DFT results

compound	symmetry	system	functional	remark	result
Cd3Hg2S2Te3(010) surface	Cm	6.6 Å thin film	DFT (r2SCAN)	-	average nearest-neighbor distance ⟨d_NN⟩ 2.631 Å; extent of the slab's atomic coordinates along the surface normal 5.136 Å; minimum distance between any two atoms 2.493 Å
EuCuOSe	P4/nmm	(100) surface, 3.9 Å film	DFT-PBEsol	-	average nearest-neighbor distance ⟨d_NN⟩ 2.263 Å; extent of the slab's atomic coordinates along the surface normal 3.059 Å; minimum distance between any two atoms 2.182 Å
CdZn3O4	I-42m	(100) surface, 9.4 Å film	DFT (r2SCAN)	-	average nearest-neighbor distance ⟨d_NN⟩ 1.924 Å; extent of the slab's atomic coordinates along the surface normal 9.091 Å; minimum distance between any two atoms 1.795 Å
SrNiGeN	P4/nmm	(100) surface, 7.5 Å film	DFT (r2SCAN)	-	average nearest-neighbor distance ⟨d_NN⟩ 2.101 Å; extent of the slab's atomic coordinates along the surface normal 6.000 Å; minimum distance between any two atoms 1.776 Å
Pt3Cu2(110) surface	P4/m	8.6 Å thin film	DFT (r2SCAN)	-	average nearest-neighbor distance ⟨d_NN⟩ 2.588 Å; extent of the slab's atomic coordinates along the surface normal 7.553 Å; minimum distance between any two atoms 2.519 Å
ZrTiSb2	P21	(001) surface, 11.0 Å film	DFT (r2SCAN)	-	average nearest-neighbor distance ⟨d_NN⟩ 2.846 Å; extent of the slab's atomic coordinates along the surface normal 10.50 Å; minimum distance between any two atoms 2.800 Å
WMo(010) surface	Cmme	8.9 Å thin film	DFT (r2SCAN)	-	average nearest-neighbor distance ⟨d_NN⟩ 2.672 Å; extent of the slab's atomic coordinates along the surface normal 6.582 Å; minimum distance between any two atoms 2.663 Å
BaTa2O6 (barium metatantalate)	P-31m	(11-20) slab, 5.3 Å thin film	DFT (r2SCAN)	-	average nearest-neighbor distance ⟨d_NN⟩ 1.961 Å; extent of the slab's atomic coordinates along the surface normal 4.357 Å; minimum distance between any two atoms 1.800 Å
Zr6IrCu5(010) surface	Cmmm	20.4 Å thin film	DFT (r2SCAN)	-	average nearest-neighbor distance ⟨d_NN⟩ 2.722 Å; extent of the slab's atomic coordinates along the surface normal 18.52 Å; minimum distance between any two atoms 2.670 Å
Mo5S7SeTe2	Cm	2D sheet, 2 layers thick	r²SCAN+D3(BJ)	-	average nearest-neighbor distance ⟨d_NN⟩ 2.445 Å; z_max − z_min of the atomic positions 10.56 Å; mean interlayer distance 6.507 Å
Rh2Al3(0001) surface	P-3m1	10.2 Å thin film	DFT (r2SCAN)	-	average nearest-neighbor distance ⟨d_NN⟩ 2.511 Å; extent of the slab's atomic coordinates along the surface normal 8.438 Å; minimum distance between any two atoms 2.488 Å
MnRu5Ga4(110) surface	P4/mmm	8.4 Å thin film	DFT (r2SCAN)	doubtful	average nearest-neighbor distance ⟨d_NN⟩ 2.553 Å; extent of the slab's atomic coordinates along the surface normal 6.644 Å; minimum distance between any two atoms 2.499 Å
CsYCdBr6(11-20) surface	P312	7.2 Å thin film	hybrid DFT (HSE06)	-	average nearest-neighbor distance ⟨d_NN⟩ 2.746 Å; extent of the slab's atomic coordinates along the surface normal 7.191 Å; minimum distance between any two atoms 2.578 Å
Ta3NbP4(100) surface	Imm2	4.9 Å thin film	DFT (r2SCAN)	-	average nearest-neighbor distance ⟨d_NN⟩ 2.489 Å; extent of the slab's atomic coordinates along the surface normal 3.801 Å; minimum distance between any two atoms 2.467 Å
RbPS3	Immm	(110) surface, 16.1 Å film	hybrid DFT (HSE06)	-	average nearest-neighbor distance ⟨d_NN⟩ 2.310 Å; extent of the slab's atomic coordinates along the surface normal 13.56 Å; minimum distance between any two atoms 1.969 Å
HfWO4(110) surface	I41md	4.8 Å thin film	DFT (r2SCAN)	-	average nearest-neighbor distance ⟨d_NN⟩ 1.903 Å; extent of the slab's atomic coordinates along the surface normal 4.943 Å; minimum distance between any two atoms 1.818 Å
CuPt-ordered Ga2PAs(11-20) surface	-	3.9 Å thin film	DFT (r2SCAN)	-	average nearest-neighbor distance ⟨d_NN⟩ 2.318 Å; extent of the slab's atomic coordinates along the surface normal 2.560 Å; minimum distance between any two atoms 2.281 Å
ReTe2 (rhenium ditelluride)	P-1	2D sheet, 2 layers thick	HSE06+D3	-	average nearest-neighbor distance ⟨d_NN⟩ 2.632 Å; z_max − z_min of the atomic positions 11.15 Å; mean interlayer distance 7.047 Å
ZrO2 (zirconia)	-	film, in (110) orientation,, approximately 7 Å thick, with W on the outermost Zr sites	DFT-PBEsol	-	average nearest-neighbor distance ⟨d_NN⟩ 1.943 Å; z_max − z_min of the atomic positions 4.995 Å; distance from a substituted site to the nearest host atom in the film 1.863 Å
CaSc4Pd5(110) surface	P4/mmm	9.4 Å thin film	DFT (r2SCAN)	-	average nearest-neighbor distance ⟨d_NN⟩ 2.728 Å; extent of the slab's atomic coordinates along the surface normal 7.729 Å; minimum distance between any two atoms 2.615 Å
Cs2MgI4(100) surface	I4/mmm	11.6 Å thin film	hybrid DFT (HSE06)	-	average nearest-neighbor distance ⟨d_NN⟩ 3.163 Å; extent of the slab's atomic coordinates along the surface normal 9.550 Å; minimum distance between any two atoms 2.827 Å
Ti2Nb3Ru5(100) surface	C2/m	6.5 Å thin film	DFT (r2SCAN)	-	average nearest-neighbor distance ⟨d_NN⟩ 2.549 Å; extent of the slab's atomic coordinates along the surface normal 4.995 Å; minimum distance between any two atoms 2.490 Å
ZrMnGe(010) surface	Pnma	7.4 Å thin film	DFT-PBEsol	-	average nearest-neighbor distance ⟨d_NN⟩ 2.529 Å; extent of the slab's atomic coordinates along the surface normal 5.820 Å; minimum distance between any two atoms 2.426 Å
GeBi2S2Te2	R3m	2D sheet, 1 ML	r²SCAN+rVV10	-	average nearest-neighbor distance ⟨d_NN⟩ 2.869 Å; z_max − z_min of the atomic positions 10.64 Å; unit cell dimension a 4.104 Å
La2CoPtGe4	Amm2	(110) surface, 7.6 Å film	DFT-PBEsol	-	average nearest-neighbor distance ⟨d_NN⟩ 2.535 Å; extent of the slab's atomic coordinates along the surface normal 6.081 Å; minimum distance between any two atoms 2.257 Å
NbNiAl2(110) surface	P4/mmm	10.1 Å thin film	DFT (r2SCAN)	-	average nearest-neighbor distance ⟨d_NN⟩ 2.521 Å; extent of the slab's atomic coordinates along the surface normal 8.158 Å; minimum distance between any two atoms 2.383 Å
MgZnTe2(010) surface	Pna21	4.4 Å thin film	hybrid DFT (HSE06)	-	average nearest-neighbor distance ⟨d_NN⟩ 2.621 Å; extent of the slab's atomic coordinates along the surface normal 2.778 Å; minimum distance between any two atoms 2.583 Å
Zr4SnC2Se(11-20) surface	P-6m2	8.5 Å thin film	DFT (r2SCAN)	-	average nearest-neighbor distance ⟨d_NN⟩ 2.394 Å; extent of the slab's atomic coordinates along the surface normal 7.665 Å; minimum distance between any two atoms 2.190 Å
Fe4Pd2Pt3	Fmm2	-	DFT (r2SCAN)	doubtful: the cells may differ in a second way, such as a distortion that only some of them made, so their differences needn't come from the stated change	average nearest-neighbor distance ⟨d_NN⟩ 2.662 Å; unit cell dimension a 3.870 Å; b-axis lattice constant 11.75 Å; c-axis lattice parameter 11.15 Å; Pd–neighbour distance averaged over the 12 closest atoms 2.712 Å; Pt–neighbour distance averaged over the 12 closest atoms 2.715 Å
SnAu2F8	P-1	sheet, 1 layer	r²SCAN+D3(BJ)	-	average nearest-neighbor distance ⟨d_NN⟩ 1.937 Å; z_max − z_min of the atomic positions 3.113 Å; unit cell dimension a 4.885 Å; b-axis lattice constant 7.710 Å
Zr4Ru	I4/m	(101) surface, 12.1 Å film	DFT (r2SCAN)	-	average nearest-neighbor distance ⟨d_NN⟩ 2.701 Å; extent of the slab's atomic coordinates along the surface normal 11.40 Å; minimum distance between any two atoms 2.538 Å
MgC2 (magnesium acetylide)	-	film, in (110) orientation,, approximately 14 Å thick, with Ge on the outermost C sites	DFT-PBEsol	-	average nearest-neighbor distance ⟨d_NN⟩ 1.625 Å; z_max − z_min of the atomic positions 13.88 Å; distance from a substituted site to the nearest host atom in the film 1.786 Å